At the sX-LDA level, CaBaLi2P2 (P-3m1, #164) shows a theoretical E_gap of 0.96 eV.
At the r²SCAN+D3(BJ) level, the (110) surface plane of Ti4CO (I4_1md, #109) (d_slab = 4.9 Å) shows a theoretical E_gap of 0.00 eV.
According to DFT-PBEsol, the (11-20) surface plane of ordered W0.5Mo0.5Ge (P-6m2, #187) (d_slab = 6.3 Å) has a theoretical E_gap of 0.00 eV.
At the DFT-PBEsol level, the (10-10) surface plane of Ga3RuZr2 (P6_3/mmc, #194) (d_slab = 9.0 Å) shows a theoretical E_gap of 0.00 eV.
According to HISS, the (100) surface of RaAg2SnSe4 (I222) (10.5 Å film) (remark: doubtful: the cells may differ in a second way, such as a distortion that only some of them made, so their differences needn't come from the stated change) has a theoretical E_gap of 1.92 eV.
According to HISS, BiInO2 (P6_3/mmc, #194) has a theoretical E_gap of 0.00 eV.
At the BEEF-vdW level, the (001) surface plane of AuMg2Ba (Cmcm, #63) (d_slab = 12.6 Å) shows a theoretical E_gap of 0.00 eV.
According to DFT-HSE06, the (11-20) surface plane of SrBaLi2Sb2 (P-3m1, #164) (d_slab = 7.2 Å) has a theoretical E_gap of 1.28 eV.